Calculated properties

MgHgZn2Se4 in I-42m, No. 121, neutral Se vacancy (VSe), in the selenium-rich limit / r2SCAN+rVV10 / formation energy E_f 2.42 eV
Y2PtSi in Amm2, No. 38, neutral Y vacancy (VY), in the yttrium-rich limit / DFT (r2SCAN) / formation energy E_f 3.77 eV
Sr2FeAlO6 in P4/mmm, No. 123, neutral Al vacancy (VAl), in the aluminum-rich limit / DFT (r2SCAN) / formation energy E_f 11.09 eV
CuSbSe in Pmn2_1, No. 31, neutral Cu vacancy (VCu), in the copper-rich limit / DFT (r2SCAN) / formation energy E_f 0.42 eV
six-layer hexagonal BaRuO3, neutral O vacancy (VO), in the oxygen-rich limit / DFT (r2SCAN) / formation energy E_f 3.42 eV
rock-salt HfC in Fm-3m, neutral C vacancy, C-rich / DFT (r2SCAN) / formation energy E_f 1.51 eV
ordered Cd0.8Zn0.2Te in R3m, No. 160, neutral Zn vacancy (VZn), in the zinc-rich limit / DFT (r2SCAN) / formation energy E_f 2.61 eV
CsAgHfSe3 in Cmcm, No. 63, neutral Hf vacancy (VHf), in the hafnium-rich limit / r2SCAN+rVV10 / formation energy E_f 5.37 eV
Hf3SnO8 in P1, No. 1, neutral O vacancy (VO), in the oxygen-rich limit / DFT (r2SCAN) / formation energy E_f 4.53 eV
ZnGeO3 ilmenite, neutral O vacancy (VO), in the oxygen-rich limit / hybrid DFT (HSE06) / formation energy E_f 4.77 eV
MgS in F-43m, No. 216, neutral S vacancy (VS), in the sulfur-rich limit / DFT (r2SCAN) / formation energy E_f 4.79 eV
AgPd3S4 in P4_2/m, No. 84, neutral S vacancy (VS), in the sulfur-rich limit / DFT (r2SCAN) / formation energy E_f 2.36 eV